First-principles data

Task: estimate the r2SCAN result for BaCdH4 [No. 9].
Answer: density 4.65 g/cm³ and cohesive energy 2.38 eV/atom

Task: estimate the diffusion Monte Carlo on cohesion (with LDA's fixed nodes, against r2SCAN) result for cubic Ca2Si.
Answer: correction by diffusion Monte Carlo to the cohesive energy -0.23 eV per atom

Q: What does r2SCAN+rVV10 give for Cu2Mn3O8 [No. 12]?
A: The magnetic moment is 0.00 μB per atom.

Q: What does PBE give for AuRbTe [No. 63]?
A: The formation energy is -0.68 eV per atom.

Q: What does r2SCAN+rVV10 give for MgO6SnTi2 [No. 147]?
A: The density is 4.38 g/cm³, the energy above competing phases is 21 meV/atom and the cohesive energy is 6.15 eV/atom.

Task: estimate the r2SCAN result for BeHfN2 [No. 186].
Answer: calculated least direct gap 3.12 eV

Task: estimate the r2SCAN+rVV10 result for BaCl6Os [No. 2].
Answer: largest atomic moment 1.14 μB and magnetisation 0.00 T

Task: estimate the HSE06 result for AgGeI3 [No. 156].
Answer: calculated band gap 1.19 eV

Q: What does r2SCAN+rVV10 give for AsNa3S3 [No. 221]?
A: The formation energy is -0.76 eV per atom.

Q: What does r2SCAN+U give for Ni2(PO4)F [C2/m]?
A: The density is 4.05 g/cm³ and the energy above competing phases is 54 meV/atom.

Q: What does r2SCAN give for TiFeAs [I4/mmm]?
A: The energy above competing phases is 10 meV/atom.

Task: estimate the PBE result for RuS2Ta2 [No. 139].
Answer: volume 15.3 Å³ per atom

Q: What does r2SCAN+rVV10 give for CuGeO5Si [No. 44]?
A: The magnetic moment is 0.00 μB per atom.

Task: estimate the r2SCAN+U result for Li3Co2(PO4)(P2O7) [P1].
Answer: formation energy -2.31 eV per atom

Q: What does PBE give for Li2ZnSi [F-43m]?
A: The density is 3.23 g/cm³ and the cohesive energy is 2.49 eV/atom.

Q: What does r2SCAN give for RbMn2PTe [I4mm]?
A: The largest atomic moment is 3.95 μB, the magnetisation is 0.00 T and the lead of parallel spins over the best other order is -395 meV per magnetic atom.